Task: estimate the LAK on r2SCAN geometries result for an O atom (bonded to 1 In and 2 Ga at 1.82 to 2.15 Å) in a-InGaZnO4 (low density, 5.24 g/cc) (pristine, quenched model 6) (remark: such values missed their lab check; a learned potential made the glass).
Answer: oxygen-17 quadrupolar coupling C_Q 5.11 MHz

Q: What does HSE06 on r2SCAN+rVV10 geometries give for layered hexagonal (held flat) Al0.75Sc0.25N with Ga on 8.33% of the cation sites (stress-free, one quasi-random Al32Sc12Ga4N48 cell) (remark: this method missed its lab check)?
A: The computed bandgap energy (counting any defect levels) is 3.14 eV.

Q: What does DFT-PBEsol give for polar Pca2₁ Hf0.5Zr0.5O2 containing Ba on 3.12% of cation sites together with compensating O-site vacancies on 1.56% of O sites ((001) thin film under +1% biaxial strain, one quasirandom Zr16Hf15BaO63 supercell) (remark: not checked against measurements)?
A: The average clamped static dielectric constant is 25.9, the ε⊥ (static, normal to the film plane, fixed strain) is 26.7, the mean high-frequency relative permittivity is 5.30, the static relative permittivity εr along the long axis a at constant strain is 22.7, the static dielectric tensor component ε22 at constant strain is 28.2 and the ε33^S (static, polar axis c) is 26.7.

Task: estimate the one-shot HSE06 on r2SCAN+rVV10 orbitals and geometries result for a vacuum-separated Hf0.5Zr0.5O2 (-111) slab containing 6 cation layers and constructed from the monoclinic structure (space group P21/c) (Hf and Zr in alternate planes, bare, doped with 1 La for Hf and 1 interstitial H per 44 Å² cell, dopants in the middle layers) (remark: not checked against measurements).
Answer: solution energy relative to hexagonal La2O3, H2O and monoclinic HfO2 0.986 eV per La

Q: What does r2SCAN+rVV10 give for the reaction O-H* + (O)2SiCl2* → (O)3SiCl* + HCl (later ligand exchange; following O-H* + SiCl4 → O-SiCl3* + HCl and then O-H* + O-SiCl3* → (O)2SiCl2* + HCl; the grafted Si is bonded to two O of the surface) on a-SiO2 surface, OH coverage 4.1 nm⁻² (surface cell area 1.45 nm²) (remark: one patch of a glass that a learned potential made)?
A: The Bader charge of the reacting O atom at the transition state is -1.56 e, the Bader charge of the reacting H atom at the transition state is 0.61 e, the Bader charge of the reacting Si atom at the transition state is 3.21 e and the Bader charge of the reacting Cl atom at the transition state is -0.66 e.

Task: estimate the r2SCAN+rVV10 result for individual Hf atom on a free-standing 1H-MoS2 membrane with a defect cut from its upper face by removing one Mo and three S atoms bonded to it (landing site when arriving from above, periodic 77-atom sheet).
Answer: HOMO energy referenced to vacuum at the atom-bearing face -5.97 eV and lowest unoccupied level relative to vacuum on the atom side -5.66 eV

Task: estimate the DFT-PBEsol result for a molybdenum substitutional in face-centered cubic Pt (remark: this method missed its lab check).
Answer: relaxation volume -0.3 Å^3, dE_f/dε for biaxial strain in the (111) plane, tension positive 4 meV/% and dE_f/dε (uniaxial stress ∥ [100], tensile ε > 0) 1 meV/%

Task: estimate the r2SCAN ΔSCF on r2SCAN+rVV10 geometries result for a surface Si atom (bonded to 3 Ge, and to O of the adsorbate; level with the adsorbate-free surface's top heavy atom) beside reacted acetone (turned into C3H7O (with H from the slab, on Si)) on Si0.5Ge0.5(100)-(2×1), with one H on each dimer atom (coverage 0.82 per nm²) (remark: one random arrangement of the alloy; other products may be lower).
Answer: binding energy Eb of the silicon 2p3/2 level with respect to the vacuum level of the surface without adsorbates (calibrated to one measured line) 104.73 eV, silicon 2p3/2 core-electron binding energy shift (ΔCEBE) from the same level in the substrate 0.78 eV, initial-state term of ΔEB(Si 2p3/2) relative to the substrate line 0.46 eV and final-state (screening) contribution to the Si 2p3/2 binding energy shift from the substrate line 0.32 eV

Task: estimate the r2SCAN ΔSCF on HSE06 geometries result for an O atom (bonded to 1 H at 0.98 Å, 2 Al at 1.86 to 1.97 Å and 1 Zr at 2.69 Å; bonded to the added H; 1.2 Å into the amorphous Al2O3 from the interface) at interstitial H (charge +1; 1.5 Å into the amorphous Al2O3 from the interface) in a stack of orthorhombic Hf0.5Zr0.5O2(100) on amorphous Al2O3 (remark: atoms' shifts narrowly missed their lab check; one small model of the interface; the alloy is an ordered stand-in).
Answer: O 1s BE shift vs. the same atom without the defect 2.67 eV

Task: estimate the PBEsol on rescaled r2SCAN geometries result for O bound to the Co vacancy in AlCo (Pm-3m) (O adjacent to 1 Co and 4 Al, including the cost of creating the Co vacancy, relative to gas-phase O2 and pure cobalt) (remark: not checked against measurements; run without spin, though r2SCAN would give the crystal moments).
Answer: energy of solution ΔE_sol (ZPE not included) -0.92 eV and energy of solution corrected for zero-point vibrations using r2SCAN frequencies -0.89 eV

Q: What does HSE06 on r2SCAN geometries give for a Ga atom (neighbours O at 1.90, 1.92, 1.96 and 1.99 Å; H at 1.74 Å; nearest metal In at 3.07 Å; 1.74 Å from the defect) at an O vacancy holding one H (charge +1; as H on metal; the missing O was bonded to 3 In and 1 Ga; nearest metals Ga at 1.8 Å, In at 2.2 Å, In at 2.3 Å, In at 2.3 Å and In at 3.4 Å) in a-InGaZnO (In:Ga:Zn = 5:1:3) (remark: such values missed their lab check; a learned potential made the glass; the sign means little, as η is near 1)?
A: The gallium-71 quadrupolar coupling C_Q is -23.0 MHz and the electric field gradient asymmetry parameter is 0.92.

Task: estimate the DFT-r2SCAN result for Al2O3 (R-3c) (corundum phase, [10-10] compression, transverse and shear stresses relaxed).
Answer: relative volume change at 12% compressive strain -6.6 %, relative volume change at 14% compressive strain -7.8 %, relative volume change at 16% compressive strain -8.9 % and relative volume change at 18% compressive strain -10.2 %

Q: What does ωB97M-V/SMD//B3LYP-D4 with no outer waters give for the aqueous conversion of [Ta(C4H4O6)(OH)3(H2O)] (distorted octahedral, singlet, ligand bound by 1 alcohol O and 1 carboxyl O, protonated at alcohol O and carboxyl O) to [Ta(C4H4O6)(OH)3(H2O)2] (pentagonal bipyramidal, singlet, ligand bound by 1 alcohol O and 1 carboxyl O, protonated at alcohol O and carboxyl O) (balanced by liquid water; ligand, in any protonation state: L-tartrate) (remark: not checked against measurements)?
A: The standard Gibbs free energy change at 25 °C is 31.5 kJ/mol.

Task: estimate the ωB97M-V//PBE0-D3(BJ) result for the gas-phase reaction MoOBr4 → MoBr4 + O (remark: not checked against measurements; unsure, as CCSD(T) disagrees).
Answer: 298 K enthalpy of reaction 414.3 kJ/mol

Q: What does RPBE//rev-vdW-DF2 give for H loss from adsorbed Ni(CH2CHCH2) to give Ni(CH2CHCH)* and H* on the Al/Ni termination of NiAl(110) after preadsorption of 6.4 Al(CH3)/nm² (0.94 nm² surface supercell) (remark: the layer rearranges into a higher form than its reference, and a lower one may exist)?
A: The reaction barrier measured from the adsorbed reactant is 1.20 eV and the transition-state destabilization relative to the clean surface, both energies referenced to the gas (positive = less stable) is 0.91 eV.

Q: What does r2SCAN molecular dynamics give for one impact of a neutral 12 eV He atom on clean Si(100) (p(2×2), buckled dimers) (incident along the normal, aimed at a point 0.1 Å from the middle of the widest gap between the top atoms, on a line that passes 2.00 Å from Si 1.4 Å below the top and 0.10 Å from Si 2.7 Å below the top, slab at 0 K, at the moment of the greatest force on the projectile) (remark: one trajectory, not a mean)?
A: The force on the bombarding species is 28.1 eV/Å, the distance between the projectile and the nearest Si atom is 1.04 Å, the signed depth of the projectile from the uppermost host atom (positive downward) is 1.70 Å and the E_kin of the projectile is 0.25 eV.

Q: What does r2SCAN-D4//PBE0-D3(BJ) give for the gas-phase reaction Zr(MeCp)(OiPr)3 → Zr(MeCp)(OH)(OiPr)2 + propene (remark: not checked against measurements)?
A: The one-step activation enthalpy at 298 K is 240.4 kJ/mol.

Task: estimate the rev-vdW-DF2 result for *SiCl2N(C(CH3)(NCH3))(CH3) → *SiClN(C(CH3)(NCH3))(CH3) + *Cl on δ-Ni2Si(100) (Ni-term., b < a < c) (remark: not checked against measurements).
Answer: reaction energy for separately adsorbed reactants and products -0.29 eV

Task: estimate the B2GP-PLYP-D3(BJ)//ωB97X-D3(BJ) result for the gas-phase dissociative electron attachment e⁻ + MgH(NHMe) → MgH + NHMe⁻ (remark: not checked against measurements).
Answer: thermochemical threshold Eth(0 K) 2.83 eV

Q: What does harmonic transition-state theory on rev-vdW-DF2 give for AlH3* dissociation to AlH2* + H* at the (111) surface of rhodium (remark: this method missed its lab check on barriers)?
A: The log₁₀ of the forward rate constant kf (s⁻¹) at 200 °C is 13.0, the log₁₀ of the forward rate constant kf (s⁻¹) at 300 °C is 13.1, the log₁₀ of the forward rate constant kf (s⁻¹) at 400 °C is 13.1 and the log10 of the reactive uptake coefficient per gas-surface collision at T = 300 °C is 0.0.

Task: estimate the rev-vdW-DF2 result for the reaction Mo(N(CH3)2)N* + H* → MoN* + HN(CH3)2* on Mo/N-terminated β-Mo2N(001) (remark: this method puts whole depositions too far uphill).
Answer: reaction energy for separately adsorbed reactants and products 0.82 eV

Task: estimate the r2SCAN+rVV10 result for the etch step *IrCl3 + *Cl → IrCl4(g) (the Ir is an adatom, and takes Cl from the terrace) on Cl-covered Ir(111) (3.9 Cl atoms per nm² on the terrace) (surface unit cell of 1.02 nm²).
Answer: Bader charge of the reacting Cl atom at the transition state -0.36 e

Q: What does PBE0-D3(BJ)/SMD//B3LYP-D4 with no outer waters give for the aqueous conversion of [Zn(CH2N5)2(H2O)4] (octahedral, singlet, ligand bound by 2 ring N) to [Zn(CH2N5)2(H2O)3] (trigonal bipyramidal, singlet, ligand bound by 2 ring N) (balanced by liquid water; ligand, in any protonation state: 5-aminotetrazolate) (remark: not checked against measurements)?
A: The standard Gibbs free energy change at 25 °C is -6.7 kJ/mol.

Q: What does transition-state theory on rev-vdW-DF2//r2SCAN+rVV10 (no better than guessing on published processes) give for the initial uptake of HfCl4 after the inhibitor bis(dimethylamino)dimethylsilane (100 Pa; a layer with a one-molecule gap in each cell wherever it stays) on bare Cu(111) versus hydroxylated monoclinic ZrO2(-111), with 4.5 bridging OH per nm² (precursor at 10 Pa) (remark: this method missed its lab check on sticking probabilities; first steps on ideal surfaces, not a film's selectivity; the limits are for a further step that takes 1 s or no time; this approach missed its lab check on selectivity; uptake on ZrO2 may be too high)?
A: The minimum log10 ratio of the uptake rate on Cu(111) to that on ZrO2 at 150 °C is -8.8 and the upper estimate of log10 of the uptake rate on Cu(111) relative to ZrO2 at 150 °C is 0.0.

Task: estimate the HISS result for N_O in a-Ga2O3 (O site originally coordinated by three Ga atoms at 1.82, 1.84 and 1.89 Å) (remark: a learned potential made the glass; not checked against measurements, and a related check on crystals missed; a single hole may be bound too weakly; one site in one model).
Answer: E_CBM - E(0/1+) 1.54 eV, E_CBM - E(1-/0) 1.70 eV, E(0/1+) - E_VBM 2.95 eV and E(1-/0) - E_VBM 2.79 eV

Task: estimate the HSE06 (partly with r2SCAN force constants) + T-matrix and Boltzmann transport result for Ru on Ga's site in zinc-blende GaAs (F-43m) (charge +1, no free-carrier scattering) (remark: the same calculation in r2SCAN missed its lab check on dopants that give free carriers; the defect's scattering is probably a little low; from a small supercell, whose images affect the defect strongly).
Answer: threshold defect concentration (10% decrease in lattice thermal conductivity κ_lat, 300 K) 4.9e+19 cm⁻³ and threshold defect concentration (50% decrease in lattice thermal conductivity κ_lat, 300 K) 8.1e+20 cm⁻³

Q: What does rev-vdW-DF2 give for the reaction SiH3Cl* → SiH3* + Cl* on Si-terminated C54-TiSi2(111) (remark: not checked against measurements; a pose with a barely broken bond is lower)?
A: The reaction energy for separately adsorbed reactants and products is -0.38 eV.

Task: estimate the r2SCAN with HSE06 band edges result for an arsenic dopant on a germanium site in GeSi3 (P-4m2) (ordered structure, atoms exchanged with the bulk elements) (remark: not checked against measurements).
Answer: defect formation energy at mid-gap 0.09 eV and lowest-formation-energy charge state at midgap 1 e

Q: What does DD-PBE0 give for amorphous indium zinc oxide (5:1 In:Zn) with one O replaced by N (O site originally coordinated by three In at 2.06, 2.13 and 2.24 Å, Fermi level at the CBM, relative to ½N2 and ½O2) (remark: a learned potential made the glass; not checked against measurements, and a related check on crystals missed; one site in one model)?
A: The E^f (q = -1) is 4.28 eV.

Task: estimate the r2SCAN+rVV10 result for a tetragonal BaTiO3(001) film (space group P4mm) between two short-circuited RuO2-terminated SrRuO3(001) electrodes (17 cation planes thick, ending in BaO, cubic perovskite SrRuO3 strained to fit the film, abrupt single-domain model, with Sr in place of all the outermost cations at its top interface, polarized toward the top interface, planes counted from the interface that the polarization points away from) (remark: not checked against measurements).
Answer: average cation charge from Bader analysis in cation layer 7 1.56 e, average cation charge from Bader analysis in cation layer 8 2.30 e, average cation charge from Bader analysis in cation layer 9 1.56 e, average cation charge from Bader analysis in cation layer 10 2.30 e, average cation charge from Bader analysis in cation layer 11 1.56 e and average cation charge from Bader analysis in cation layer 12 2.30 e

Q: What does r2SCAN-D4//ωB97X-D3(BJ) give for bond scission in a free CF3CH2 molecule to form CF3 and CH2 (parent molecule: 2,2,2-trifluoroethyl radical) (remark: not checked against measurements)?
A: The bond strength (BDE, 0 K) is 4.36 eV.

Q: What does r2SCAN+rVV10 give for the reaction O-H* + Ru(EtCp)2 → O-Ru(EtCp)* + EtCpH (Ru(EtCp)2 = bis(ethylcyclopentadienyl)ruthenium) on amorphous WO3 with 4.1 OH/nm² (model of the native oxide on W) (1.46 nm² surface unit cell) (remark: this method missed its lab check on barriers; a lower path may exist; one patch of a glass that a learned potential made)?
A: The activation energy from the adsorbed state is 1.04 eV and the ETS relative to the separated reactants is -0.12 eV.